Q: What does HSE12 give for Rb4Li2BiSb (space group Amm2)?
A: The theoretical smallest direct gap is 1.408 eV.

Task: estimate the hybrid DFT (HSE06) result for dicalcium germanide (Ca2Ge) (space group Fm-3m) (+1.5% biaxial strain in (001), no Poisson relaxation).
Answer: theoretical electronic band gap 1.01 eV